Simulation summary

DFT-r2SCAN gives HfTi$_{4}$Ta$_{3}$N$_{8}$ in R$\bar{3}$m, #166 a states at the Fermi level of 0.44 per eV per atom.

DFT-r2SCAN gives Ba$_{4}$Mg$_{3}$Al in P4/mmm, #123 a states at the Fermi level of 0.78 per eV per atom.

DFT-r2SCAN gives Sc$_{2}$MgN in Cmcm, #63 a states at the Fermi level of 0.64 per eV per atom.

r2SCAN+rVV10 predicts that La$_{2}$FeC in Immm, #71 has a states at the Fermi level of 0.56 per eV per atom.

DFT-r2SCAN gives La3Ni2Si2 in Immm a states at the Fermi level of 0.79 per eV per atom.

DFT-r2SCAN gives K$_{3}$Hg$_{4}$F$_{12}$ in Im$\bar{3}$, #204 a states at the Fermi level of 0.30 per eV per atom.

DFT-r2SCAN gives Zr6PdSb2 in P-62m a states at the Fermi level of 0.67 per eV per atom.

DFT-r2SCAN predicts that TaRh$_{2}$Au in Pmmn, #59 has a states at the Fermi level of 0.54 per eV per atom.